Hartree-Fock gives Zn2CdHgTe2Se2 (C2) (remark: doubtful: it includes the strain energy of another functional's geometry) an energy of mixing from Zn2CdHgSe4 and Zn2CdHgTe4 in the I-42m structure of 13.89 meV/atom.

r2SCAN predicts that a neutral hydrogen vacancy (VH) (site 3 of 3) in SrMg₂H₆ (P4/mmm) (72-atom supercell) has a net spin moment of the cell of 1 μB and a largest spin moment on one atom of 0.026 μB.

SOGGA gives gallium on the gold site (GaAu) (11-fold site) in CoAu₂In₂ (P3m1) (1 out of 12) (remark: doubtful: it includes the strain energy of another functional's geometry) a substitution energy of 0.47 eV.

r2SCAN predicts that the (100) surface of LaZn3Al (I4mm) (8.6 Å film) has a surface energy of 1.24 J/m².

r2SCAN+SOC gives the Nb₄VRu (101) surface (P4/mmm) (t_film = 9.0 Å) a density of states within about 0.2 eV of the Fermi level of 0.880 states/eV per atom.

r2SCAN predicts that Ti2GaN (P63/mmc) has a density of states within about 0.4 eV of the Fermi level of 0.416 states/eV per atom.

SOGGA predicts that the Zr₃Pt₂PdZn₃ (10-10) surface (P-62m) (t_film = 12.4 Å) (remark: doubtful: it includes the strain energy of another functional's geometry) has a surface energy of 2.26 J/m².

r2SCAN+D3(BJ) predicts that a 2D slab of H₄NBr phase III (layer count 1) has a mean electron effective mass of 0.55 electron masses.